First-principles data

* Li8S3O in Pm-3m: PBE (remark: doubtful: the cell and its end members may not have kept one structure) mixing energy relative to Li2O and Li2S in the Fm-3m structure 78.17 meV atom⁻¹
* Li8SO3 in Pm-3m, No. 221: r2SCAN (remark: doubtful: the cell and its end members may not have kept one structure) mixing energy relative to Li2O and Li2S in the Fm-3m structure 123.3 meV atom⁻¹